Calculated properties

the Ca-Mg-Au compound CaMgAu (Pnma, orthorhombic) was studied in r²SCAN, where its density equals 6.15 g/cm³, its energy above competing phases equals -46 meV/atom, its cohesive energy equals 3.09 eV/atom and its states at Fermi level equals 0.47 per eV per atom.
Within PBEsol, Reuss's bound at 300 K, CeOs₄P₁₂ (cerium osmium phosphide) (Im3̄, cubic) is found to have a Reuss bulk modulus at 300 K by PBEsol of 185.9 GPa. Experimentally, it has a bulk modulus of 150 GPa (filled skutterudite, LaFe4P12 type, x-ray diffraction).
Within r2SCAN+rVV10, the Ti-Ag-Ga compound Ti₄Ag₇Ga₅ (P4/mmm, tetragonal) is found to have a volume of 16.0 Å³ per atom.
BeTa₂Se₂ (beryllium tantalum selenide) (P3̄m1, trigonal) was studied in optB86b-vdW, where its volume equals 18.5 Å³ per atom.
Li₅MgSi₂ (lithium magnesium silicide) (P4̄m2, tetragonal) was studied in GGA-PBEsol, where its density equals 1.59 g/cm³ and its states at Fermi level equals 0.26 per eV per atom.
the Th-Co-Sn compound Th₂Co₂Sn (Immm, orthorhombic) was studied in r²SCAN, where its density equals 10.60 g/cm³, its energy above competing phases equals 33 meV/atom, its cohesive energy equals 5.24 eV/atom and its states at Fermi level equals 0.64 per eV per atom.
the V-Mo compound VMo₁₁ (Immm, orthorhombic) was studied in LDA, where its reflectance at 58.4 nm by TDDFT equals 33.2 %, its reflectance at 30.4 nm by TDDFT equals 6.54 %, its depth of absorption at 58.4 nm by TDDFT equals 6.1 nm and its depth of absorption at 30.4 nm by TDDFT equals 4.6 nm.
Within r2SCAN+rVV10, CsTlBi₂S₄ (cesium thallium bismuth sulfide) (P2/m, monoclinic) (remark: without LO-TO splitting) is found to have a top optical phonon of 266 cm⁻¹.
LiBaCl3 (Pm-3m) was studied in r2SCAN+rVV10, where its volume equals 22.5 Å³ per atom.
Within r²SCAN, NaCa3Rh3H12 (R-3m) is found to have a largest atomic moment of 0.31 μB, a magnetisation of 0.00 T, a size of the spin polarisation at Fermi level of 7 % and a lead of parallel spins over the best other order of 16 meV per magnetic atom.
Within r²SCAN, SrSc₂ZrS₆ (strontium scandium zirconium sulfide) (P3̄1m, trigonal) is found to have an energy of formation of -2.14 eV per atom.
CsCl-type HfOs was studied in GGA-PBEsol, where its resistivity at 300 K equals 3.7 μΩ cm.
Within GGA-PBEsol, PrBr3 (P63/m) is found to have a rise of pressure for each kelvin at fixed volume and 300 K by PBEsol of 1.82 MPa/K and an adiabatic warming under pressure at 300 K by PBEsol of 12.8 K/GPa.
Within r²SCAN, Li₃MnOF₃ (P4/nmm, tetragonal) is found to have a density of 3.42 g/cm³, an energy above competing phases of 48 meV/atom and a cohesive energy of 4.49 eV/atom.
Within GGA-PBE, LuIrSi (lutetium iridium silicide) (Pnma, orthorhombic) (wavelength: 633, thickness: 10) is found to have a least plasma energy over polarisations of 2.07 eV, a reflectance at 633 nm of 44 %, a plasmonic quality −ε1/ε2 at 633 nm of 0.00, a lightness L* of 73, a redness a* of -3 and a yellowness b* of 3.
TaRuP (tantalum ruthenium phosphide) (Pnma, orthorhombic) was studied in r²SCAN, where its net moment equals 0.00 μB per atom.
PbIF (P4/nmm) was studied in an optimally tuned hybrid (PBE-based), where its tuned share of exact exchange at short range equals 36.2 % and its spread of the Wannier function that it's tuned on equals 3.39 Å².
Within r2SCAN+rVV10, ordered MgTe₀.₇₅S₀.₂₅ (Pmm2, orthorhombic) is found to have a volume of 30.3 Å³ per atom.
Within r2SCAN+rVV10, ThNCl (P4/nmm) is found to have a density of 8.10 g/cm³, an energy above competing phases of -327 meV/atom and a cohesive energy of 6.67 eV/atom.
Ga₄SnS₄ (gallium tin sulfide) (I4̄, tetragonal) was studied in r2SCAN+rVV10, where its energy of formation equals -0.59 eV per atom.
caustic soda (Imm2, orthorhombic) was studied in r2SCAN, of the electrons alone, at long wavelengths, where its refractive index equals 1.510 and its birefringence equals 0.031. Experimentally, NaOH (orthorhombic, Cmcm) has a refractive index of 1.457 (at 589 nm, least principal value).
Li2PdSb (F-43m) was studied in r²SCAN, where its width of the clear window above the lowest plasmon equals 0.56 eV, its width of the hyperbolic range of photon energy equals 0.00 eV, its chroma C* equals 60, its lightness L* equals 49, its redness a* equals 60 and its yellowness b* equals -3.
rutile TiO2 (P42/mnm) was studied in r²SCAN, where its mean electron mass equals 1.07 electron masses. Measurements on TiO2 (anatase, I41/amd) find an electron mass of 1 m_e (single crystal).
Within r²SCAN, Sb₂(AsO₄)(PO₄) (P2₁/m, monoclinic) is found to have an electronic permittivity by r2SCAN of 3.59.